We ran r²SCAN on monoclinic Ti2Ta3Si4 in #14 and found that its Fermi-level DOS projected onto Ti 3d orbitals (per eV per Ti atom) is 0.73, its Fermi-level DOS projected onto Ta 5d orbitals (per eV per Ta atom) is 0.41 and its Fermi-level DOS projected onto Si 3p orbitals (per eV per Si atom) is 0.071.

When NiPtTe2 in R3m is calculated with r²SCAN+rVV10, the Fermi-level DOS projected onto Ni 3d orbitals (per eV per Ni atom) is 0.37, the Fermi-level DOS projected onto Pt 5d orbitals (per eV per Pt atom) is 0.31, the Fermi-level DOS projected onto Te 5s orbitals (per eV per Te atom) is 0.020 and the Fermi-level DOS projected onto Te 5p orbitals (per eV per Te atom) is 0.51.

When tetragonal Nb5Te4 in #87 is calculated with r²SCAN, the Fermi-level DOS projected onto Nb 4d orbitals (per eV per Nb atom) is 0.86, the Fermi-level DOS projected onto Te 5s orbitals (per eV per Te atom) is 0.015 and the Fermi-level DOS projected onto Te 5p orbitals (per eV per Te atom) is 0.12.

We ran r²SCAN on cubic Co7Ru in #225 and found that its Fermi-level DOS projected onto Co 3d orbitals (per eV per Co atom) is 0.55 and its Fermi-level DOS projected onto Ru 4d orbitals (per eV per Ru atom) is 0.50.

When tetragonal BaCuAl6 in #123 is calculated with r²SCAN, the Fermi-level DOS projected onto Ba 5d orbitals (per eV per Ba atom) is 0.34, the Fermi-level DOS projected onto Cu 3d orbitals (per eV per Cu atom) is 0.091 and the Fermi-level DOS projected onto Al 3p orbitals (per eV per Al atom) is 0.23.

We ran r²SCAN on Y2ZrCu in P4/mmm and found that its Fermi-level DOS projected onto Y 4d orbitals (per eV per Y atom) is 0.78, its Fermi-level DOS projected onto Zr 4d orbitals (per eV per Zr atom) is 1.26 and its Fermi-level DOS projected onto Cu 3d orbitals (per eV per Cu atom) is 0.078.

We ran r²SCAN on tetragonal Hf2NbPd in #123 and found that its Fermi-level DOS projected onto Hf 5d orbitals (per eV per Hf atom) is 0.71, its Fermi-level DOS projected onto Nb 4d orbitals (per eV per Nb atom) is 1.17 and its Fermi-level DOS projected onto Pd 4d orbitals (per eV per Pd atom) is 0.17.

We ran r²SCAN on tetragonal Pd6PtAl in #123 and found that its Fermi-level DOS projected onto Pd 4d orbitals (per eV per Pd atom) is 1.18, its Fermi-level DOS projected onto Pt 5d orbitals (per eV per Pt atom) is 1.55 and its Fermi-level DOS projected onto Al 3p orbitals (per eV per Al atom) is 0.18.

We ran r²SCAN+rVV10 on NpSb in P4/mmm and found that its Fermi-level DOS projected onto Np 6d orbitals (per eV per Np atom) is 0.54, its Fermi-level DOS projected onto Np 5f orbitals (per eV per Np atom) is 0.56, its Fermi-level DOS projected onto Sb 5s orbitals (per eV per Sb atom) is 0.017 and its Fermi-level DOS projected onto Sb 5p orbitals (per eV per Sb atom) is 0.23.

When Hf5TiN5 in C2/m is calculated with r²SCAN, the Fermi-level DOS projected onto Hf 5d orbitals (per eV per Hf atom) is 0.44, the Fermi-level DOS projected onto Ti 3d orbitals (per eV per Ti atom) is 0.93 and the Fermi-level DOS projected onto N 2p orbitals (per eV per N atom) is 0.093.

When cubic NiPtZnIn in #216 is calculated with r²SCAN, the Fermi-level DOS projected onto Ni 3d orbitals (per eV per Ni atom) is 0.78, the Fermi-level DOS projected onto Pt 5d orbitals (per eV per Pt atom) is 0.30, the Fermi-level DOS projected onto Zn 3d orbitals (per eV per Zn atom) is 0.009, the Fermi-level DOS projected onto In 5s orbitals (per eV per In atom) is 0.064 and the Fermi-level DOS projected onto In 5p orbitals (per eV per In atom) is 0.39.

We ran r²SCAN on orthorhombic Pd8In2P in #71 and found that its Fermi-level DOS projected onto Pd 4d orbitals (per eV per Pd atom) is 0.27, its Fermi-level DOS projected onto In 5s orbitals (per eV per In atom) is 0.079, its Fermi-level DOS projected onto In 5p orbitals (per eV per In atom) is 0.37 and its Fermi-level DOS projected onto P 3p orbitals (per eV per P atom) is 0.49.